According to scalar-relativistic r2SCAN, an isolated neutral Ga–Pd atom pair (lowest electronic state found, relative to the separated-atom limit) (remark: not checked against measurements) has a pair interaction energy at an interatomic distance of 0.3 Å of 8909.8 eV, a pair interaction energy at an interatomic distance of 0.35 Å of 5961.3 eV, a pair interaction energy at an interatomic distance of 0.4 Å of 4147.3 eV, a pair interaction energy at an interatomic distance of 0.45 Å of 2995.4 eV, a pair interaction energy at an interatomic distance of 0.5 Å of 2150.4 eV and a pair interaction energy at an interatomic distance of 0.6 Å of 1129.2 eV. According to scalar-relativistic CCSD(T), an isolated pair of neutral Rb and Ba atoms (lowest electronic state found, relative to the separate atoms) (remark: not checked against measurements) has a pair interaction energy at an interatomic distance of 2.8 Å of 1.809 eV, a pair interaction energy at an interatomic distance of 3 Å of 1.308 eV, a pair interaction energy at an interatomic distance of 3.25 Å of 0.916 eV, a pair interaction energy at an interatomic distance of 3.5 Å of 0.551 eV, a pair interaction energy at an interatomic distance of 3.75 Å of 0.255 eV and a pair interaction energy at an interatomic distance of 4 Å of 0.065 eV. At the scalar-relativistic r2SCAN level, an isolated neutral Ni–Cu atom pair (lowest electronic state found, relative to the separated-atom limit) (remark: not checked against measurements) shows a pair interaction energy at an interatomic distance of 0.25 Å of 8545.8 eV, a pair interaction energy at an interatomic distance of 0.3 Å of 5534.1 eV, a pair interaction energy at an interatomic distance of 0.35 Å of 3791.0 eV, a pair interaction energy at an interatomic distance of 0.4 Å of 2574.4 eV, a pair interaction energy at an interatomic distance of 0.45 Å of 1758.9 eV and a pair interaction energy at an interatomic distance of 0.5 Å of 1232.4 eV. According to scalar-relativistic PBE0, an isolated neutral N–La atom pair (lowest electronic state found, relative to the separated-atom limit) (remark: not checked against measurements) has a pair interaction energy at an interatomic distance of 0.5 Å of 775.3 eV, a pair interaction energy at an interatomic distance of 0.6 Å of 440.2 eV, a pair interaction energy at an interatomic distance of 0.7 Å of 266.3 eV, a pair interaction energy at an interatomic distance of 0.8 Å of 165.4 eV, a pair interaction energy at an interatomic distance of 0.9 Å of 100.4 eV and a pair interaction energy at an interatomic distance of 1 Å of 57.76 eV. At the scalar-relativistic MP2 level, an isolated neutral Be–Bi atom pair (lowest electronic state found, relative to the separated-atom limit) (remark: not checked against measurements) shows a pair interaction energy at an interatomic distance of 0.7 Å of 209.8 eV. At the scalar-relativistic LDA level, an isolated neutral O–Au atom pair (lowest electronic state found, relative to the separated-atom limit) (remark: not checked against measurements) shows a pair interaction energy at an interatomic distance of 1.1 Å of 32.54 eV, a pair interaction energy at an interatomic distance of 1.2 Å of 16.98 eV, a pair interaction energy at an interatomic distance of 1.3 Å of 7.538 eV, a pair interaction energy at an interatomic distance of 1.4 Å of 1.973 eV, a pair interaction energy at an interatomic distance of 1.5 Å of -1.161 eV and a pair interaction energy at an interatomic distance of 1.6 Å of -2.796 eV. According to scalar-relativistic PBE0, an isolated pair of neutral Cd and Os atoms (lowest electronic state found, relative to the separate atoms) (remark: not checked against measurements) has a pair interaction energy at an interatomic distance of 0.4 Å of 8093.1 eV, a pair interaction energy at an interatomic distance of 0.45 Å of 5597.3 eV, a pair interaction energy at an interatomic distance of 0.5 Å of 3985.5 eV, a pair interaction energy at an interatomic distance of 0.6 Å of 2174.7 eV, a pair interaction energy at an interatomic distance of 0.7 Å of 1246.5 eV and a pair interaction energy at an interatomic distance of 0.8 Å of 728.9 eV. According to scalar-relativistic MP2, an isolated pair of neutral Na and Ga atoms (lowest electronic state found, relative to the separate atoms) (remark: not checked against measurements) has a pair interaction energy at an interatomic distance of 0.45 Å of 927.7 eV, a pair interaction energy at an interatomic distance of 0.5 Å of 683.3 eV, a pair interaction energy at an interatomic distance of 0.6 Å of 396.6 eV, a pair interaction energy at an interatomic distance of 0.7 Å of 243.8 eV, a pair interaction energy at an interatomic distance of 0.8 Å of 147.3 eV and a pair interaction energy at an interatomic distance of 0.9 Å of 88.88 eV.